MgAu₄P₂ (P4₂/mnm, #136) by HSE06 → theoretical band gap 0.00 eV
Mg₅ZnSe₅Te (P3, #143) by HSE06 → theoretical band gap 3.20 eV